{"compound": "Ag2Cs3Cl3Br2", "space_group": "Fmmm, orthorhombic", "system": "substitutional Se on the Cl site (next to 6 Cs), 1 in 9", "method": "DFT-HSE06", "remark": "doubtful: the cell isn't fully relaxed", "calculated largest energy gap near the Fermi level [eV]": 1.359, "calculated HOMO-LUMO gap [eV]": 1.146, "cell spin magnetic moment [Bohr magnetons]": 1, "largest local magnetic moment (spin contribution) [Bohr magnetons]": 0.881}
{"compound": "Al4Pd2LaSi", "space_group": "P4/nmm, tetragonal", "method": "DFT-r2SCAN", "lattice parameter a [Å]": 5.980, "cell parameter along the c axis [Å]": 8.281}
{"compound": "Cu2NiLa", "space_group": "R3m, rhombohedral", "system": "(11-20) face, 4.1 Å film", "method": "DFT-PBEsol", "surface formation energy [J/m2]": 1.4}
{"compound": "Ga2Ca3O6", "space_group": "I4/mmm, tetragonal", "system": "(101) face, 3.7 Å film", "method": "DFT-PBEsol", "electron affinity [eV]": 3.5}
{"compound": "La5AgS8", "space_group": "I-4", "method": "RS-DDH", "calculated largest energy gap near the Fermi level [eV]": 2.459, "calculated HOMO-LUMO gap [eV]": 2.459}
{"compound": "Sn2CuNiPd4", "space_group": "Pmmm, orthorhombic", "system": "substitutional Zn on the Ni site, 1 in 4", "method": "r²SCAN+rVV10", "ΔE_sub [eV]": 0.2}
{"compound": "CoRhSrSi2", "space_group": "I-4m2, tetragonal", "method": "DFT (LDA)", "remark": "doubtful: it includes the strain energy of another functional's geometry", "E_form [eV per atom]": -0.8}
{"compound": "CuFe2Zr3", "space_group": "P4/mmm, tetragonal", "system": "(110) face, 8.8 Å film", "method": "DFT-HSE06", "workfunction [eV]": 4.0}
{"compound": "ordered Hf0.5Zr0.5STe", "space_group": "P2/m, monoclinic", "system": "freestanding sheet, 3 layers", "method": "DFT (LDA)", "workfunction [eV]": 5.3}
{"compound": "Pb2SrTe3", "space_group": "C2/m, monoclinic", "system": "substitutional In on the Pb site, 1 in 10", "method": "optB88-vdW", "remark": "doubtful: it includes the strain energy of another functional's geometry", "ΔE_sub [eV]": 0.6}
{"compound": "LiSr3Be3B3O9F4", "space_group": "R3m", "method": "DFT-HSE06", "calculated largest energy gap near the Fermi level [eV]": 6.817, "calculated HOMO-LUMO gap [eV]": 6.817}
{"compound": "MgTiF6", "space_group": "Fm-3m", "system": "Au substituting for Mg, 1 in 8", "method": "r²SCAN+D3(BJ)-ATM", "ΔE_sub [eV]": 9.3}
{"compound": "Ti2N2O", "space_group": "Cmc2_1, orthorhombic", "system": "(010) face, 9.0 Å film", "method": "DFT-HSE06", "surface formation energy [J/m2]": 1.4}
{"compound": "Pd3In", "space_group": "P63/mmc", "method": "LAK", "density of states N(E) averaged over approximately E_F ± 0.4 eV [states/eV per atom]": 0.641}
{"compound": "SnMgCa2BaSiO8", "space_group": "P3, trigonal", "method": "DFT (LDA)", "electron effective mass [m_e]": 0.48}
{"compound": "ordered Sr0.5Ca1.5RuGa", "space_group": "Cm, monoclinic", "method": "SOGGA11", "remark": "doubtful: it includes the strain energy of another functional's geometry", "E_form [eV per atom]": -0.2}
{"compound": "MoHfN", "space_group": "P4/nmm, tetragonal", "system": "substitutional Zr on the Hf site, 25% Zr", "method": "HISS", "density of states N(E) averaged over approximately E_F ± 0.4 eV [states/eV per atom]": 0.261}
{"compound": "V2Y2O7", "space_group": "C2/m, monoclinic", "system": "(110) face, 5.3 Å film", "method": "PBEsol+DMFT", "largest lasting magnetic moment of any d shell in the paramagnetic regime [Bohr magnetons]": 0.813, "maximum instantaneous local moment of a d shell [Bohr magnetons]": 1.599}
{"compound": "alpha-lithium oxide", "system": "(311) face, 18.0 Å film", "method": "rigid-ion Morse (force field)", "surface formation energy [J/m2]": 1.4}
{"compound": "Zr2N", "space_group": "I4_1/amd, tetragonal", "system": "(001) face, 11.9 Å film", "method": "BEEF-vdW", "density of states N(E) averaged over approximately E_F ± 0.2 eV [states/eV per atom]": 0.538}
{"compound": "MgIrNiGa", "space_group": "F-43m", "method": "DFT-HSE06", "density of states N(E) averaged over approximately E_F ± 0.4 eV [states/eV per atom]": 0.316}
{"compound": "Pb8Sc5Zr3", "space_group": "Cm, monoclinic", "method": "DFT-PBEsol", "E_form [eV per atom]": -0.3}
{"compound": "HfZr5NbN7", "space_group": "R3m", "system": "neutral Hf-on-Zr antisite (site 1 of 5), 42-atom cell", "method": "HISS", "density of states N(E) averaged over approximately E_F ± 0.4 eV [states/eV per atom]": 0.267}
{"compound": "Co2Mo4NbTi5", "space_group": "I4/mmm, tetragonal", "method": "DFT-PBEsol", "Poisson's ratio from the Hill-averaged bulk and shear moduli": 0.377, "v_L (polycrystal) [km s⁻¹]": 5.742, "shear sound speed (polycrystalline) [km s⁻¹]": 2.549, "Debye temperature from elastic constants [K]": 350.1}
{"compound": "In4SbTe3", "space_group": "I4/mmm, tetragonal", "system": "(100) face, 9.2 Å film", "method": "r²SCAN+SOC", "remark": "doubtful: it includes the strain energy of another functional's geometry", "surface formation energy [J/m2]": 0.3}
{"compound": "BiCuPd6", "space_group": "P4/mmm, tetragonal", "method": "DFT-HSE06", "density of states N(E) averaged over approximately E_F ± 0.4 eV [states/eV per atom]": 0.590}
{"compound": "B2CS", "space_group": "I-42d, tetragonal", "system": "(110) face, 8.8 Å film", "method": "DFT-r2SCAN", "electron affinity [eV]": 4.1}
{"compound": "Y3CuAl5", "system": "(10-10) film, about 12 Å thick (on the ordered crystal's own axes), with Tb for the outermost Y", "method": "DFT-PBEsol", "mean nearest-neighbour distance [Å]": 2.736, "vertical distance between the top and bottom atoms [Å]": 10.84, "distance from a substituent to the closest unsubstituted atom of the slab [Å]": 2.791}
{"compound": "Ga2TiHf2", "space_group": "P4/mbm, tetragonal", "system": "(100) face, 6.9 Å film", "method": "DFT-r2SCAN", "surface formation energy [J/m2]": 2.3}
{"compound": "PdAl5", "space_group": "I4/mcm", "system": "neutral N interstitial, 48-atom cell", "method": "DFT-HSE06", "density of states N(E) averaged over approximately E_F ± 0.4 eV [states/eV per atom]": 0.209}
{"compound": "tungsten digermanide (WGe2)", "space_group": "I4/mmm, tetragonal", "system": "substitutional Mg on the Ge site, 1 in 18", "method": "DFT-r2SCAN", "ΔE_sub [eV]": 0.0}
{"compound": "ordered Sn0.25Ge0.75", "space_group": "C2, monoclinic", "system": "neutral vacancy on the Ge sublattice (site 3 of 5), 36-atom cell, Sn-rich", "method": "DFT-r2SCAN", "formation energy [eV]": 2.4}